- Zn<sub>4</sub>Pt<sub>5</sub>Fe (space group P4/mmm, tetragonal): DFT (PBEsol) density of states within about 0.2 eV of the Fermi level 0.375 states/eV per atom, spin polarisation near the Fermi level -32.33 %, largest spin moment on one atom 2.981 μB, magnetocrystalline anisotropy (positive for an easy axis) -0.129 meV/atom, magnetocrystalline anisotropy per volume (positive for an easy axis) -1.483 MJ/m³, orbital moment of the most magnetic element 0.071 μB
- IrCo<sub>3</sub>Na<sub>4</sub>Te<sub>8</sub> (space group R-3m, rhombohedral): DFT (PBEsol) (remark: without LO-TO splitting) top optical phonon 248 cm⁻¹